{"compound": "Li1 Mn1 O2", "space_group": "P21/c", "method": "a search for hops corrected in HSE06 (with a learned potential, which alone relaxed some or all structures)", "V_Li diffusion barrier E_mig for transport in all three directions at the HSE06 level [eV]": 0.91}
{"compound": "Al1 F6 H2 Li5", "space_group": "P4332", "system": "ion: Li, by: vacancy, directions: 3", "method": "a search for hops corrected in HSE06 (with a learned potential, which alone relaxed some or all structures)", "V_Li diffusion barrier E_mig for transport in all three directions at the HSE06 level [eV]": 0.12}
{"compound": "F8 Li5 Sc1", "space_group": "P4332", "system": "ion: Li, by: vacancy, directions: 3", "method": "a search for hops corrected in HSE06 (with a learned potential, which alone relaxed some or all structures)", "V_Li diffusion barrier E_mig for transport in all three directions at the HSE06 level [eV]": 0.21}
{"compound": "Cl1 Li3 O1", "space_group": "Pm-3m", "method": "a search for hops corrected in HSE06 (with a learned potential, which alone relaxed some or all structures)", "V_Li diffusion barrier E_mig for transport in all three directions at the HSE06 level [eV]": 0.33}